DFT results

- HfNbRu2 (Fm-3m, #225): r²SCAN formation energy -0.53 eV/atom